Computed values

formula  space group  case  theory  remark  result
SrNiAl2  Cmcm  Sn_Al, 1-in-16 replacement  r²SCAN+rVV10  -  substitution energy E_sub -0.2 eV
AcCd2BiO6  R3  -  DD-RSH-CAM  -  calculated gap between the highest occupied and lowest unoccupied levels 3.209 eV
Hf2GaN  R-3m  -  optB86b-vdW  -  calculated electronic band gap 0.0 eV
RbLiSnCl6  P312  -  r²SCAN  doubtful  directional harmonic mean hole mass ⟨1/mh*⟩⁻¹ 5.665 m0
La2PbI2  P-3m1  isolated sheet, 2 ML  r²SCAN+rVV10  -  IP 4.5 eV
MnGe (10-10) surface  P6/mmm  15.9 Å thin film  LDA  -  mean density of states in a window of roughly ±0.2 eV centred on EF 0.629 states/eV per atom; near-EF spin polarization -4.89 %; max. atomic spin moment ms 2.827 μ_B
Ru3Rh2CoAl6  C2/m  Ag_Ru (site 1 of 2), 1-in-6 replacement  r²SCAN+SOC  -  mean density of states in a window of roughly ±0.4 eV centred on EF 0.228 states/eV per atom
La6AgGa  C2/m  Cu_Ag, 1-in-4 replacement  HSE  -  substitution energy E_sub 0.2 eV
MgF2  -  (110)-oriented slab, thickness ≈ 10 Å, H substituted for the outermost F  HSE  -  IP 6.6 eV
Co4Ni2Cu  P3m1  Ru substituting for Co (site 6 of 8), 12.5% Ru  HSE  -  mean density of states in a window of roughly ±0.4 eV centred on EF 0.418 states/eV per atom; near-EF spin polarization -35.81 %; max. atomic spin moment ms 2.103 μ_B
Sr3SeTe2  P-3m1  neutral Se_i, 24-atom host supercell, chemical potentials taken from the elemental phases  MACE-MPA-0 (machine-learned potential)  -  E_f 1.0 eV
MgZnO2  Pmmn  (100) surface, 4.5 Å film  HSE  -  electron affinity 4.1 eV
AuPO4  C2/c  Ge_Au, 1-in-6 replacement  r²SCAN+rVV10  -  net spin magnetic moment per cell 1 μ_B; max. atomic spin moment ms 0.581 μ_B
NbAu2  P6/mmm  Ag_Nb, 1-in-9 replacement  optB88-vdW  -  mean density of states in a window of roughly ±0.4 eV centred on EF 0.421 states/eV per atom
Lu3TeSe2H3  R32  -  GGA-PBEsol  -  vL (polycrystal) 4.366 km s⁻¹; transverse sound velocity vt of the polycrystalline aggregate 2.696 km s⁻¹; θD from elastic constants 352.1 K
Zr3Ta2C5 (100) surface  C2/m  18.7 Å thin film  HSEsol  -  mean density of states in a window of roughly ±0.2 eV centred on EF 0.272 states/eV per atom